First-principles data

Calculations on C10H6Cl2N2S2 (space group P-1, No. 2) with r2SCAN+rVV10 shifted to the HSE06 gap yield an onset of direct absorption at 1 per μm of 3.26 eV, a computed onset above band gap of 0.08 eV, an onset of direct absorption at 10 per μm of 3.59 eV, a direct absorption at 589 nm of 0.00 per μm and an efficiency of an ideal solar cell 0.5 μm thick by direct absorption of 2.4 %. With r2SCAN shifted to the HSE06 gap, we obtain for PaTiO4Cl (space group C2/m) an onset of direct absorption at 1 per μm of 4.29 eV, a computed onset above band gap of 0.29 eV, an onset of direct absorption at 10 per μm of 4.45 eV, a direct absorption at 589 nm of 0.00 per μm and an efficiency of an ideal solar cell 0.5 μm thick by direct absorption of 0.0 %.